r²SCAN with HSE06's shift predicts that amorphous SnTeSe (atomic ratio Sn:Te:Se = 15:78:7) (remark: a learned potential made the glass) has a refractive index (1550 nm) of 5.055. r²SCAN with HSE06's shift gives amorphous Ge37As22Sb11Te30 (remark: a learned potential made the glass) a refractive index (1550 nm) of 4.956. r²SCAN with HSE06's shift gives amorphous Ge37As6Se37Te20 (remark: a learned potential made the glass) a refractive index (1550 nm) of 3.410. r²SCAN with HSE06's shift predicts that amorphous GeSeS (atomic ratio Ge:Se:S = 14:36:50) (remark: a learned potential made the glass) has a refractive index (1550 nm) of 2.263. r²SCAN with HSE06's shift predicts that amorphous Ge29As22Te49 (remark: a learned potential made the glass) has a refractive index (1550 nm) of 4.377. r²SCAN with HSE06's shift predicts that amorphous Sb$_{4}$SeS$_{5}$ (remark: a learned potential made the glass) has a refractive index (1550 nm) of 2.844. r²SCAN with HSE06's shift gives amorphous Sb23Ge7S50Se20 (remark: a learned potential made the glass) a refractive index (1550 nm) of 2.613. r²SCAN with HSE06's shift gives amorphous As20Sb8Te42Se30 (remark: a learned potential made the glass) a refractive index (1550 nm) of 4.222. r²SCAN with HSE06's shift predicts that amorphous Sb51Ge15Se34 (remark: a learned potential made the glass) has a refractive index (1550 nm) of 4.835. r²SCAN with HSE06's shift gives amorphous GeTeSe (atomic ratio Ge:Te:Se = 18:69:13) (remark: a learned potential made the glass) a refractive index (1550 nm) of 4.081. r²SCAN with HSE06's shift predicts that amorphous AsSe$_{2}$S$_{2}$ (remark: a learned potential made the glass) has a refractive index (1550 nm) of 2.510. r²SCAN with HSE06's shift gives amorphous AsSbTe (atomic ratio As:Sb:Te = 13:56:31) (remark: a learned potential made the glass) a refractive index (1550 nm) of 5.959. r²SCAN with HSE06's shift gives amorphous As10Se60Te30 (remark: a learned potential made the glass) a refractive index (1550 nm) of 3.582. r²SCAN with HSE06's shift gives amorphous Ge20Si6Se40Te34 (remark: a learned potential made the glass) a refractive index (1550 nm) of 3.102. r²SCAN with HSE06's shift gives amorphous GeSbSe (atomic ratio Ge:Sb:Se = 24:36:40) (remark: a learned potential made the glass) a refractive index (1550 nm) of 4.361. r²SCAN with HSE06's shift gives amorphous GeSiTeS (atomic ratio Ge:Si:Te:S = 31:19:36:14) (remark: a learned potential made the glass) a refractive index (1550 nm) of 3.717. r²SCAN with HSE06's shift predicts that amorphous As20Se60Te20 (remark: a learned potential made the glass) has a refractive index (1550 nm) of 3.266. r²SCAN with HSE06's shift predicts that amorphous GeSbTeS (atomic ratio Ge:Sb:Te:S = 18:26:9:47) (remark: a learned potential made the glass) has a refractive index (1550 nm) of 3.117. r²SCAN with HSE06's shift gives amorphous SiSeS (atomic ratio Si:Se:S = 38:29:33) (remark: a learned potential made the glass) a refractive index (1550 nm) of 2.058. r²SCAN with HSE06's shift gives amorphous Ge$_{2}$SbSe$_{7}$ (remark: a learned potential made the glass) a refractive index (1550 nm) of 2.652. r²SCAN with HSE06's shift gives amorphous SnGeSbTe (atomic ratio Sn:Ge:Sb:Te = 15:50:5:30) (remark: a learned potential made the glass) a refractive index (1550 nm) of 5.147. r²SCAN with HSE06's shift predicts that amorphous Ge30S50Se20 (remark: a learned potential made the glass) has a refractive index (1550 nm) of 2.145. r²SCAN with HSE06's shift gives amorphous Sb26Ge20S49Se5 (remark: a learned potential made the glass) a refractive index (1550 nm) of 2.887. r²SCAN with HSE06's shift predicts that amorphous GeSbTeS (atomic ratio Ge:Sb:Te:S = 35:20:27:18) (remark: a learned potential made the glass) has a refractive index (1550 nm) of 4.618.